1. SrCaRh₂O₆ (C2/m): PBEsol (remark: doubtful) E_form -1.75 eV/atom
2. AlGeTe3 (P-31m): rev-vdW-DF2 E_form -0.23 eV/atom
3. 1T-tin diselenide: rev-vdW-DF2 E_form -0.35 eV/atom; vs experimental value: formation enthalpy -125 kJ/mol (298 K)
4. ZnBe₄S₂Se₃ (I-4m2): PBEsol E_form -0.85 eV/atom
5. Li₉Mg₂CdO₃ (P-3m1): HSE06 (remark: doubtful: it includes the strain energy of another functional's geometry) E_form -0.81 eV/atom
6. Rh₆FeIr (P-3m1): r2SCAN E_form -0.05 eV/atom
7. RuPdCo (P3m1): PBEsol E_form 0.11 eV/atom
8. Cd₂HgS₃ (I4/mmm): r2SCAN (remark: doubtful) E_form -0.48 eV/atom
9. HfMo3C2N2 (C2/m): HSE06 E_form -0.41 eV/atom
10. K₂NaZnF₆ (I4/m): HSE06 E_form -2.39 eV/atom
11. Rb2LaInO4 (P2/m): SevenNet-l3i5+D3(BJ) (machine-learned potential) E_form -2.12 eV/atom
12. Sc2CdGa2 (P4/mbm): SCAN (remark: doubtful: it includes the strain energy of another functional's geometry) E_form -0.63 eV/atom